Simulation summary

Ca2CoWO6 (R3) / r²SCAN+U / electron band mass 2.60 m_e
rubidium potassium iodide RbK5I6 (C2/m) / r²SCAN+rVV10 / electron band mass 0.34 m_e
cesium rubidium tin sulfide CsRbSnS3 (C2/m) / r²SCAN+rVV10 / electron band mass 0.61 m_e
Li8OBr3Cl3 (R-3m) / r²SCAN / electron band mass 0.54 m_e
gold indium selenide AuInSe2 (P-1) / r²SCAN+rVV10 / electron band mass 0.27 m_e
Ca-Bi compound Ca3Bi2 (P-3m1) / r²SCAN+rVV10 / electron band mass 0.64 m_e
K2CaMnBr6 (R-3) / r²SCAN+U+rVV10 / electron band mass 8.10 m_e
Te2Br (Pnma) / r²SCAN+rVV10 / electron band mass 0.49 m_e
sodium strontium osmium oxide Na2SrOsO5 (Immm) / r²SCAN / electron band mass 1.10 m_e
C16H10F2O3 (P-1) / r²SCAN+rVV10 / electron band mass 5.30 m_e
sodium copper titanium sulfide NaCu3TiS4 (P-43m) / r²SCAN / electron band mass 1.70 m_e
potassium vanadium chloride K2VCl6 (Immm) / r²SCAN+U+rVV10 / electron band mass 2.20 m_e
C6H5CuN4O2S (P2_1/c) / r²SCAN+rVV10 / electron band mass 5.00 m_e
BaLuF5 (C2/c) / r²SCAN / electron band mass 0.59 m_e
zinc beryllium selenide Zn3BeSe4 (P-43m) / r²SCAN / electron band mass 0.17 m_e
CaHoCuSe2S (Cmcm) / r²SCAN / electron band mass 0.62 m_e
rubidium gold chloride Rb3AuCl2 (I4/mmm) / r²SCAN+rVV10 / electron band mass 0.49 m_e
In3TeCl7 (Cm) / r²SCAN+rVV10 / electron band mass 0.45 m_e
barium tungsten nitride BaWN3 (P2_1/c) / r²SCAN / electron band mass 0.98 m_e
iridium selenide IrSe2 (P-1) / r²SCAN+rVV10 / electron band mass 1.40 m_e
lithium indium tungsten fluoride LiInWF6 (C2/c) / r²SCAN+U / electron band mass 11.00 m_e
silver rhodium fluoride AgRhF6 (P-1) / r²SCAN / electron band mass 2.60 m_e
vanadium rhodium arsenide VRhAs (Pnma) / r²SCAN / electron band mass 0.87 m_e
RbTcO2F4 (P-42_1m) / r²SCAN+rVV10 / electron band mass 40.00 m_e